With HSE06, we obtain for Sc3Ta2NbC6 (#12) a computed bandgap of 0.00 eV.
With HSE06, we obtain for the (001) facet of MnGaGe (#139) (slab thickness = 11.5 Å) a computed bandgap of 0.00 eV.